{"compound": "Ru(dmbd)(CO)3 adsorbed on Ru(10-15)", "system": "dmbd: 2,3-dimethylbutadiene", "method": "detailed balance with unit sticking on RPBE//rev-vdW-DF2", "remark": "the same calculation in rev-vdW-DF2 missed its lab check on binding energies", "log10(k_des/s⁻¹) at 200 °C": -0.5, "log10(k_des/s⁻¹) at 300 °C": 3.0, "log10(k_des/s⁻¹) at 400 °C": 5.5}
{"compound": "SiI3CH3 adsorbed on the TiSi2 (131) facet terminated by silicon and titanium (C54 structure, a axis shortest, c axis longest)", "method": "detailed balance with unit sticking on optB88-vdW//rev-vdW-DF2", "remark": "the same calculation in rev-vdW-DF2 missed its lab check on binding energies; an adsorbate has partly split; some starts fell apart, so it may be short-lived", "log10(k_des/s⁻¹) at 200 °C": -11.7, "log10(k_des/s⁻¹) at 300 °C": -6.9, "log10(k_des/s⁻¹) at 400 °C": -3.5}